| Crystal | Symmetry | System | Functional | Remark | Result | expt. |
|---|---|---|---|---|---|---|
| tantalum sulfide TaS | P-6m2 | - | PW91 | doubtful: it includes the strain energy of another functional's geometry | formation energy from the elements -0.69 eV per atom | - |
| Co-Ag-Cu-Pd compound CoAgCuPd | P3m1 | - | MACE-MPA-0 (machine-learned potential) | - | incompressibility 104 GPa | - |
| wurtzite AlN | P6_3mc | indium on the aluminum site, on 1 of 18 sublattice sites | r2SCAN meta-GGA | - | a-axis lattice constant 3.128 Å; c lattice constant 5.022 Å; mean dopant–neighbour distance over the 4 closest atoms 2.102 Å; volume change per atom 2.468 % | - |
| alpha-Nb2C | Pnma | phosphorus on the carbon site, on 1 of 8 sublattice sites | r2SCAN meta-GGA | - | density of states N(E) averaged over approximately E_F ± 0.4 eV 0.379 states/eV per atom | - |
| scandium indium aluminum nitride Sc3InAlN5 | R3m | mercury on the aluminum site, on 1 of 4 sublattice sites | r2SCAN meta-GGA | doubtful: it includes the strain energy of another functional's geometry | substitution energy 6.85 eV | - |
| gallium aluminum arsenide GaAl2As3 | Imm2 | (100) face, film thickness 8.0 Å | DFT (PBE) | - | theoretical band gap 1.07 eV | - |
| hafnium palladium silicide HfPdSi | Pnma | - | r²SCAN+rVV10 | - | theoretical band gap 0.00 eV | - |
| Nb-W-Mo compound Nb2W2Mo | I4/mmm | hafnium on the niobium site, 10% Hf substitution | DFT-LDA | - | a-axis lattice constant 3.173 Å; c lattice constant 15.97 Å; mean dopant–neighbour distance over the 8 closest atoms 2.791 Å; volume change per atom 0.511 % | - |
| molybdenum nitride MoN | Amm2 | at a (10-10) biaxial strain of -3% | DFT (PBEsol) | - | a-axis lattice constant 2.741 Å; unit-cell parameter b 2.759 Å; c lattice constant 5.035 Å | - |
| galena (PbS) | Fm-3m | - | HSE06 hybrid DFT | - | theoretical maximum gap around the Fermi energy 0.807 eV; theoretical HOMO-LUMO gap 0.807 eV | band gap = 0.42 eV (NaCl type) |
| ZrSSe | P3m1 | isolated sheet, number of layers: 1 | r2SCAN meta-GGA | - | theoretical minimum direct band gap 1.595 eV | - |
| Ir2SbAsS2 | P21 | (001) surface, 17.7 Å film | DFT (PBEsol) | - | conduction band minimum below the vacuum level 4.59 eV | - |